Crystal; Symmetry; Case; Functional; Remark; Density of electronic states g(E) within roughly 0.4 eV on either side of the Fermi level [states/eV per atom]
Sr4Zn; I4/mmm, tetragonal; Li at the Zn position, 1 in every 5 substituted; HSE06; -; 0.932
Au; -; substitutional Rh, 1 in every 27 substituted; r2SCAN+SOC; doubtful; 0.291